compound  space group  system  method  result
Pd$_{2}$Ta  Immm  (110) surface, slab: large  the study of adsorption in BEEF-vdW (on RPBE's structures)  spread of the adsorption energy of O over BEEF-vdW's ensemble 0.24 eV
Fe3Ge  Pm-3m  (111) surface  the study of adsorption in BEEF-vdW (on RPBE's structures)  spread of the adsorption energy of O over BEEF-vdW's ensemble 0.20 eV
RhScSb  F-43m  (110) surface, slab: large  the study of adsorption in BEEF-vdW (on RPBE's structures)  spread of the adsorption energy of O over BEEF-vdW's ensemble 0.30 eV
Fe3Al  Fm-3m  (110) surface  the study of adsorption in BEEF-vdW (on RPBE's structures)  spread of the adsorption energy of O over BEEF-vdW's ensemble 0.31 eV; spread of the adsorption energy of N over BEEF-vdW's ensemble 0.35 eV; spread of the adsorption energy of N less that of O over BEEF-vdW's ensemble 0.36 eV